Compound	Space group	Method	Result
MnSr<sub>2</sub>As<sub>2</sub>	Ibam	r²SCAN+rVV10	average Bader charge of Sr 1.41 e; average Bader charge of Mn 0.70 e; average Bader charge of As -1.76 e
AlGa<sub>3</sub>Cu<sub>4</sub>Y<sub>2</sub>	P-4m2	r2SCAN	average Bader charge of Y 1.73 e; average Bader charge of Cu -0.90 e; average Bader charge of Ga -0.36 e; average Bader charge of Al 1.24 e